Calculated properties

HSE predicts that CuZn2GaS4 [I-42m] has a calculated least direct gap of 2.63 eV and a calculated band gap with spin-orbit coupling of 2.63 eV. HSE predicts that Ag2CdSnTe4 (silver cadmium tin telluride) [I-42m, No. 121] has a calculated least direct gap of 0.61 eV, a calculated band gap with spin-orbit coupling of 0.37 eV, a density of 5.83 g/cm³ and an energy above competing phases of -5 meV/atom. HSE gives CuSbS [Pnma, No. 62] a calculated least direct gap of 0.65 eV and a calculated band gap with spin-orbit coupling of 0.58 eV. HSE gives Bi3SbS6 [P21/m, No. 11] a calculated least direct gap of 1.65 eV, a calculated band gap with spin-orbit coupling of 1.24 eV, a density of 5.77 g/cm³ and an energy above competing phases of 25 meV/atom. HSE gives La3InTe6 (lanthanum indium telluride) [Pnnm, No. 58] a calculated least direct gap of 0.87 eV and a calculated band gap with spin-orbit coupling of 0.63 eV. HSE gives Sc2TeO6 [P321, No. 150] a calculated least direct gap of 5.16 eV, a density of 4.90 g/cm³ and an energy above competing phases of -89 meV/atom. r2SCANh predicts that Ba2Cu2HfS5 (barium copper hafnium sulfide) [C2/m, No. 12] has a calculated least direct gap of 1.29 eV, a density of 5.52 g/cm³ and an energy above competing phases of -27 meV/atom. HSE predicts that Ag3SbO4 [P-43n] has a calculated least direct gap of 0.64 eV and a calculated band gap with spin-orbit coupling of 0.45 eV. HSE gives Sr4Bi2Te [I-42d] a calculated least direct gap of 1.52 eV. HSE gives pyrophyllite dehydroxylate (Al2Si4O11) a calculated least direct gap of 6.12 eV. HSE gives CuInSiS4 [I-4, No. 82] a calculated least direct gap of 2.84 eV and a calculated band gap with spin-orbit coupling of 2.81 eV. r2SCANh gives PdV2O6 (palladium vanadium oxide) [C2/c, No. 15] a calculated least direct gap of 1.68 eV, a calculated band gap with spin-orbit coupling of 1.66 eV, a density of 4.05 g/cm³ and an energy above competing phases of 19 meV/atom. HSE predicts that K4ZrO4 [P-1] has a calculated least direct gap of 4.56 eV. HSE gives Sm2O2Te [I4/mmm, No. 139] (remark: 4f levels left out) a calculated least direct gap of 2.97 eV. HSE gives Ca2SnGeSi2O10 [P-1] a calculated least direct gap of 5.68 eV. HSE gives LiCuGa2Te4 (lithium copper gallium telluride) [I-4, No. 82] a calculated least direct gap of 1.81 eV, a density of 5.22 g/cm³ and an energy above competing phases of 6 meV/atom.